r2SCAN on r2SCAN+rVV10 geometries gives one NO molecule in phosphorus-doped oxide (PSG) with 1 P per 8 Si (Si32P4O74 cell) (remark: not checked against measurements; the glass is a bond-switching model; the search can miss sites where the gas takes an electron or reacts) a barrier to permeation (highest point of the easiest path through the glass, relative to the free gas, median over 5 cells) of 0.79 eV and a barrier to diffusion (highest point of the easiest path through the glass, relative to the lowest site, median over 5 cells) of 0.92 eV.

r2SCAN+rVV10 predicts that one HCl molecule in organosilicate glass (SiCOH) with two methyl groups to three Si (modelled as Si27C18O45H54) (remark: not checked against measurements; the glass is a bond-switching model; in some cells one of the path's saddles is unconfirmed, so the barrier may be too low, or a lower path may be missing, or the top is approximate, as no saddle converged, or what the saddle joins is unconfirmed) has a barrier to permeation (highest point of the easiest path through the glass, relative to the free gas, median over 5 cells) of 0.04 eV, a barrier to permeation with zero-point energy (highest point of the easiest path through the glass, relative to the free gas, median over 5 cells) of 0.08 eV, a barrier to diffusion (highest point of the easiest path through the glass, relative to the lowest site, median over 5 cells) of 0.48 eV and a barrier to diffusion with zero-point energy (highest point of the easiest path through the glass, relative to the lowest site, median over 5 cells) of 0.47 eV.